Simulation summary

bare β-Si3N4(0001), Br atom (bonded to H, and to Si of the surface) of intact adsorbed HBr, coverage 0.67 per nm² / HSE06 ΔSCF on r2SCAN+rVV10 geometries (remark: not checked against measurements; the surface is metastable, as it has a lower form; at best metastable, as a reacted form is lower) / Br 3d5/2 binding energy shift relative to Br bonded to H in gas-phase HBr 0.14 eV